HfZrO in P21/c by r2SCAN → enthalpy of formation -1.94 eV per atom
Ho3GaS6 in Cmc21 by r2SCAN → enthalpy of formation -2.02 eV per atom
LN-type zinc tin trioxide, Ga interstitial by the study of a defect (r2SCAN, against HSE06's band edges) → formation energy of the defect with the Fermi level at mid-gap, under growth conditions that favour it -1.13 eV, formation energy of the interstitial with the Fermi level at midgap, referenced to the pure element -2.33 eV
Tb2Hf2O7 in Fd-3m, ion: Cu, by: interstitial, directions: 1 by r2SCAN (on a learned potential's structures, which DFT didn't relax again where its forces were small, with any size correction from that potential's own relaxations) (remark: here with no correction for the supercell's size) → lowest energy barrier for long-range migration of interstitial Cu 1.294 eV